When Mg₁₄NiZn [Amm2, orthorhombic] is calculated with DFT (r2SCAN), the nearest neighbours (Mg–Ni) is 2.77 Å, the nearest neighbours (Mg–Zn) is 2.81 Å and the nearest neighbours (Mg–Mg) is 2.95 Å.